Calculated properties

MoO₂Br₂ on the (110) surface of molybdenum was studied in detailed balance with unit sticking on r2SCAN+rVV10//rev-vdW-DF2 (remark: the same calculation in rev-vdW-DF2 missed its lab check on binding energies), where its log10(k_des/s⁻¹) at 200 °C equals -45.5, its log10(k_des/s⁻¹) at 300 °C equals -34.4 and its log10(k_des/s⁻¹) at 400 °C equals -26.6.